Computed values

- Co₂Ru₃Ni (Amm2, orthorhombic), +3% biaxial strain parallel to (100): DFT-r2SCAN computed band gap 0.0 eV
- Hf3Mn2Ag (P4/mmm), at 5 GPa: DFT (LDA) computed band gap 0.0 eV